At the GGA-PBEsol level, the cobalt iron silicide Co2FeSi (space group Fm-3m) (+1.8% shear strain between [001] and [110]) (remark: doubtful: the average over energy may be far from the value at the Fermi level itself, and can even change the other way) shows a density of states within about 0.2 eV of the Fermi level of 1.257 states/eV per atom.